At the ωB97M-V//ωB97X-D3(BJ) level, the gas-phase dissociation GeHF2Cl⁺ → GeHF2 + Cl⁺ (remark: not checked against measurements) shows an energy change on dissociation at 0 K of 5.07 eV.